Simulation summary

LDA on r2SCAN+rVV10 geometries run on a vacancy of O at the 180° domain wall on (010) in polar orthorhombic (Pca21) HfO2, with the tetragonal pattern reversed and the polar layers in register, which is locally Pbca, at +1% biaxial strain across the polar axis, charge +2, defect at (0.25, 0.75, 0.25) of the non-polar parent's cell, 3-fold O site, one defect per 53 Å² of wall (remark: not checked against measurements; uncorrected for its images' field, which can attract the wall) finished: binding energy to the wall (positive if they attract) = -0.002 eV, size of its energy difference between the two domains = 0.000 eV